## monoclinic HfO2, niobium-barium pair (Nb_Hf–Ba_Hf), charge -2, spin 1/2, about C1 symmetry, nucleus: O with 1 Nb at 1.92 Å, 1 Hf at 1.98 Å and 1 Ba at 2.37 Å, 1.92 Å from the atom with the most spin
r²SCAN on HSE06 geometries results
remark: in a test radical the isotropic part was over 25% off the all-electron value
a_iso(¹⁷O): 2.25 MHz
A_dip(¹⁷O) (A∥ = A_iso + 2A_dip): -1.47 MHz

## α-Al2O3 (R-3c), Os on Al's site, charge -2, spin 1/2, about C1 symmetry, nucleus: O with 4 Al at 1.84 to 2.05 Å, 4.78 Å from the atom with the most spin
PBEsol on HSE06 geometries results
remark: this charge is never the stable one
a_iso(¹⁷O): -21.0 MHz
A_dip(¹⁷O) (A∥ = A_iso + 2A_dip): -1.30 MHz
electric quadrupole interaction constant eQV_zz/h of O-17: 3.51 MHz
integrated spin magnetization in the atom's Voronoi volume: 0.011 electrons

## monoclinic ZrO2, hafnium-carbon pair (Hf_Zr–C_O), charge +1, spin 1/2, on the O site with 3 Zr at a mean 2.09 Å, about C1 symmetry, nucleus: O with 1 C at 1.44 Å and 3 Zr at 2.23 to 2.24 Å, 1.44 Å from the atom with the most spin
r²SCAN on HSE06 geometries results
remark: in a test radical the isotropic part was over 25% off the all-electron value
a_iso(¹⁷O): -21.0 MHz
A_dip(¹⁷O) (A∥ = A_iso + 2A_dip): -11.6 MHz

## HfZrO4 (No. 7), tantalum-magnesium pair (Ta_Hf–Mg_Hf), polar orthorhombic phase, Hf and Zr in alternate (001) planes, charge -2, spin 1/2, about C1 symmetry, nucleus: O with 2 Zr at 2.11 to 2.18 Å, 1 Mg at 2.14 Å and 1 Ta at 2.19 Å, 2.19 Å from the atom with the most spin
r²SCAN on HSE06 geometries results
remark: in a test radical the isotropic part was over 25% off the all-electron value
a_iso(¹⁷O): -3.09 MHz
A_dip(¹⁷O) (A∥ = A_iso + 2A_dip): -3.75 MHz

## zircon-type HfSiO4, lanthanum-aluminum pair (La_Hf–Al_Si), charge -1, spin 1/2, about C1 symmetry, nucleus: O with 1 Al at 1.69 Å, 1 Hf at 2.02 Å and 1 La at 2.35 Å, 2.47 Å from the atom with the most spin
r²SCAN on HSE06 geometries results
remark: in a test radical the isotropic part was over 25% off the all-electron value
a_iso(¹⁷O): -14.4 MHz
A_dip(¹⁷O) (A∥ = A_iso + 2A_dip): -23.1 MHz